Computed values

With TASK, we obtain for V_O near the interface of an amorphous Al₂O₃ layer on bixbyite In₂O₃(001) (within a-Al₂O₃, 1.9 Å beyond interface 2, first shell of 3 Al) (remark: one site in one model; one charge is only metastable; the same calculation in HSE06 missed its lab check) a transition level above valence band of bixbyite In2O3 (+1/0) of 3.40 eV.